We ran r2SCAN on a Be atom occupying an Al lattice site in alpha-Al2O3 (R-3c, #167) (charge +2, C3 symmetry, atom: the defect's Be, with 3 O as neighbours) (remark: the ground state's spin is unsure) and found that its largest wavenumber from the one-atom partial Hessian (rest of the lattice frozen) is 791 1/cm, its ν̃_E (intermediate-stiffness axis, all other atoms fixed) is 786 1/cm and its lowest principal Einstein frequency of the atom with the rest of the lattice held fixed is 421 1/cm.
We ran r2SCAN on a C atom occupying an O lattice site paired with a Sc atom occupying a Hf lattice site in monoclinic HfO2 (charge 0, at a 3-fold site of O, C1 symmetry, atom: the defect's C, with 1 O, 2 Hf and 1 Sc as neighbours) and found that its largest wavenumber from the one-atom partial Hessian (rest of the lattice frozen) is 871 1/cm, its ν̃_E (intermediate-stiffness axis, all other atoms fixed) is 459 1/cm and its lowest principal Einstein frequency of the atom with the rest of the lattice held fixed is 430 1/cm.
When substitutional B paired with substitutional B in diamond (C) (charge 0, D3d symmetry, atom: one of the defect's two B, with 3 C and 1 B as neighbours) is calculated with r2SCAN, the largest wavenumber from the one-atom partial Hessian (rest of the lattice frozen) is 1043 1/cm, the ν̃_E (intermediate-stiffness axis, all other atoms fixed) is 1031 1/cm and the lowest principal Einstein frequency of the atom with the rest of the lattice held fixed is 645 1/cm.